DFT results

1. TiZn3 [No. 194]: r²SCAN compression modulus 115 GPa
2. F9K5O4U2 [No. 15]: r²SCAN compression modulus 37 GPa